Pd₄SeS₇ (P3m1) by rVV10 -> density of states within about 0.4 eV of the Fermi level 0.365 states/eV per atom, energy of mixing from PdSe2 and PdS2 in the P-3m1 structure 1.821 meV/atom
HfCoPtIn (R3m), Hg-on-In substitution, 1 in 8 by HSE12s -> density of states within about 0.4 eV of the Fermi level 0.227 states/eV per atom, net spin moment of the cell 0.032 μB, largest spin moment on one atom 1.957 μB
WNbS4 (P-6m2), neutral W vacancy, 24-atom cell by r2SCAN+rVV10 -> density of states within about 0.4 eV of the Fermi level 0.614 states/eV per atom
Zr₂NiAl₈ (P4/mmm), neutral Al vacancy defect (site 3 of 3), 44-atom cell by TM -> density of states within about 0.4 eV of the Fermi level 0.374 states/eV per atom
Hf₂WAl₃ (R3̄m), Si-on-Al substitution, 1 in 12 by HISS+SOC -> density of states within about 0.4 eV of the Fermi level 0.387 states/eV per atom
BaSn₂Ge₂ (I4/mmm), neutral Ge-on-Sn antisite, 25-atom cell by r2SCAN+SOC -> density of states within about 0.4 eV of the Fermi level 0.364 states/eV per atom
FeNi₆ (I4/mmm) by DFT-PBEsol -> density of states within about 0.4 eV of the Fermi level 1.324 states/eV per atom, spin polarisation near the Fermi level -55.89 %, largest spin moment on one atom 2.552 μB
CoSiGe (F4̄3m) by DFT (LDA) -> density of states within about 0.4 eV of the Fermi level 0.395 states/eV per atom, energy of mixing from CoSi2 and CoGe2 in the Fm-3m structure 46.26 meV/atom
TaW₃S₄Se₄ (Pm), Sb-on-W substitution (site 3 of 3), 1 in 6 by r2SCAN+D3(BJ) -> density of states within about 0.4 eV of the Fermi level 0.351 states/eV per atom
B2 iron monoaluminide, Hg-on-Al substitution, 25% Hg by AM05 (remark: doubtful: the result may owe much to the strain of another method's geometry) -> density of states within about 0.4 eV of the Fermi level 1.308 states/eV per atom, spin polarisation near the Fermi level -52.13 %, net spin moment of the cell 5.993 μB, largest spin moment on one atom 1.618 μB
ZrSnPt3Se10 (P3m1), neutral Pt vacancy (site 2 of 3), 45-atom cell by r2SCAN+D3(BJ) -> density of states within about 0.4 eV of the Fermi level 0.288 states/eV per atom
In₃AlAs₄ (R3̄m), Sb-on-In substitution (site 2 of 2), 1 in 12 by DFT-HSE06 -> density of states within about 0.4 eV of the Fermi level 0.381 states/eV per atom
Ta₃Nb₄C₇ (R3̄m), Ti-on-Ta substitution (site 2 of 2), 16.7% Ti by DFT-r2SCAN -> density of states within about 0.4 eV of the Fermi level 0.327 states/eV per atom
Mn3SnGe2 (P6/mmm), Cd substituting for Sn, 1 in 6 by DFT (LDA) -> density of states within about 0.4 eV of the Fermi level 0.850 states/eV per atom, spin polarisation near the Fermi level -1.07 %, net spin moment of the cell 33.98 μB, largest spin moment on one atom 2.065 μB
Sr2CaAg2Al7 (C2/m), Cd substituting for Al (6-fold site), 1 in 21 by DFT-HSE06 -> density of states within about 0.4 eV of the Fermi level 0.348 states/eV per atom
Rh4InSe8 (F-43m) by HSE03 -> density of states within about 0.4 eV of the Fermi level 0.494 states/eV per atom
BaPd₅Au₇ (C2) by HISS -> density of states within about 0.4 eV of the Fermi level 0.253 states/eV per atom
Co₅Si₃ (P6₃/mcm) by DFT (LDA) -> density of states within about 0.4 eV of the Fermi level 1.077 states/eV per atom, spin polarisation near the Fermi level -29.52 %, largest spin moment on one atom 0.599 μB
IrCo₆Ni₅ (Cmmm), neutral Ni vacancy defect (site 3 of 3), 36-atom cell by DFT-HSE06 (remark: doubtful: the cells may be in different spin or electronic states, so their differences needn't come from the stated change) -> density of states within about 0.4 eV of the Fermi level 0.323 states/eV per atom, spin polarisation near the Fermi level -31.10 %, net spin moment of the cell 49.04 μB, largest spin moment on one atom 2.250 μB
Zr₂RuZn₃ (R3̄m), neutral Zr-on-Ru antisite, 24-atom cell by DFT-PBEsol -> density of states within about 0.4 eV of the Fermi level 0.837 states/eV per atom
VCl₂I (Amm2), neutral native I interstitial, 32-atom cell by DFT-r2SCAN -> density of states within about 0.4 eV of the Fermi level 0.416 states/eV per atom, spin polarisation near the Fermi level 93.72 %, net spin moment of the cell 15 μB, largest spin moment on one atom 1.913 μB
NbW₃S₅Te₃ (P3m1), Cl-on-Te substitution (site 1 of 3), 1 in 12 by DFT-HSE06 (remark: doubtful: the cells may differ in a second way, such as a distortion that only some of them made, so their differences needn't come from the stated change) -> density of states within about 0.4 eV of the Fermi level 0.211 states/eV per atom
dicalcium cuprate (Immm), Mg-on-Ca substitution, 1 in 10 by DFT-HSE06 -> density of states within about 0.4 eV of the Fermi level 0.097 states/eV per atom
Mg₂RuCoSb₂ (C2/c) by BEEF-vdW -> density of states within about 0.4 eV of the Fermi level 0.566 states/eV per atom, spin polarisation near the Fermi level 1.74 %, largest spin moment on one atom 0.571 μB